compound & space group & system & theory & remark & result \\
\hline
Sn2Ge5Pb & No. 160 & - & HSE06 & - & density of states within about 0.2 eV of the Fermi energy 0.066 states/eV per atom \\
Lu2TeS & R3m & - & BEEF-vdW & - & density of states within about 0.2 eV of the Fermi energy 0.184 states/eV per atom; average Fermi velocity 3.304 10⁵ m/s \\
Sr2PtZn intermetallic & No. 38 & - & LDA & - & density of states within about 0.2 eV of the Fermi energy 0.557 states/eV per atom; average Fermi velocity 4.574 10⁵ m/s \\
Sc2TiRh3 intermetallic & No. 123 & - & r²SCAN+SOC & - & density of states within about 0.2 eV of the Fermi energy 0.675 states/eV per atom \\
NiSiP & F-43m & - & MS2 & - & density of states within about 0.2 eV of the Fermi energy 0.571 states/eV per atom; average Fermi velocity 5.282 10⁵ m/s \\
MgLa2GaN (magnesium lanthanum gallium nitride) & No. 123 & - & PBEsol+SOC & - & density of states within about 0.2 eV of the Fermi energy 0.420 states/eV per atom \\
RhTe5 & Cmmm & at 1.5 GPa & r²SCAN-L & - & density of states within about 0.2 eV of the Fermi energy 0.471 states/eV per atom \\
Ni2AlSi2 (nickel aluminum silicide) & No. 164 & - & rMS-RPBEl & - & density of states within about 0.2 eV of the Fermi energy 0.261 states/eV per atom \\
B2 RuAl & No. 221 & uniaxial strain ε = -3.6% along [001] & TASK & - & density of states within about 0.2 eV of the Fermi energy 0.681 states/eV per atom; average Fermi velocity 6.390 10⁵ m/s; direction-averaged ωp 8.418 eV; free-carrier plasma energy in the ab plane 8.336 eV; c-axis Drude plasma frequency 8.580 eV; direction-averaged ρλ 5.558 10⁻¹⁶ Ω m² \\
CaNi3Al2 intermetallic & No. 191 & 4 GPa & r2SCAN & doubtful & density of states within about 0.2 eV of the Fermi energy 0.371 states/eV per atom \\
CuInPbTe3Se & No. 1 & - & r²SCAN+SOC & - & density of states within about 0.2 eV of the Fermi energy 0.187 states/eV per atom \\
Y2RuSi2 (yttrium ruthenium silicide) & No. 127 & - & AM05 & - & density of states within about 0.2 eV of the Fermi energy 0.572 states/eV per atom \\
Zr3SeTe5 & No. 156 & +1.6% biaxial (0001) strain at constant perpendicular cell length & mBEEF & - & density of states within about 0.2 eV of the Fermi energy 0.162 states/eV per atom \\
In3Al2N4Sb & No. 160 & - & PBEsol & - & density of states within about 0.2 eV of the Fermi energy 0.123 states/eV per atom \\
MoNiSi & Imma & - & optB86b-vdW & - & density of states within about 0.2 eV of the Fermi energy 0.643 states/eV per atom \\
MgYPt2 intermetallic & No. 225 & - & SCAN+rVV10 & - & density of states within about 0.2 eV of the Fermi energy 0.463 states/eV per atom; average Fermi velocity 8.439 10⁵ m/s \\
NiCuAs (nickel copper arsenide) & No. 129 & with the lattice vectors of NiZnAs & HSE06 & - & density of states within about 0.2 eV of the Fermi energy 0.514 states/eV per atom \\
ScTiAl6 intermetallic & No. 187 & - & r²SCAN+D3(BJ) & - & density of states within about 0.2 eV of the Fermi energy 0.391 states/eV per atom \\
VTe2 & P-3m1 & - & r²SCAN+SOC & - & density of states within about 0.2 eV of the Fermi energy 0.727 states/eV per atom; maximum atom-resolved spin moment 1.663 μB; largest absolute orbital contribution to an atom's magnetic moment 0.054 μB \\
TaRhNiLi intermetallic & No. 119 & - & r2SCAN & - & density of states within about 0.2 eV of the Fermi energy 0.413 states/eV per atom; average Fermi velocity 4.809 10⁵ m/s \\
ZrRhPdAg & Pmmm & - & LDA (VWN) & - & density of states within about 0.2 eV of the Fermi energy 0.204 states/eV per atom; average Fermi velocity 4.047 10⁵ m/s \\
WNiGa intermetallic & No. 189 & - & r2SCAN & - & density of states within about 0.2 eV of the Fermi energy 1.001 states/eV per atom \\
Ti3C2N & No. 164 & - & mBEEF & - & density of states within about 0.2 eV of the Fermi energy 0.216 states/eV per atom \\
SrAgSi (strontium silver silicide) & No. 194 & - & r²SCAN-L & - & density of states within about 0.2 eV of the Fermi energy 0.902 states/eV per atom \\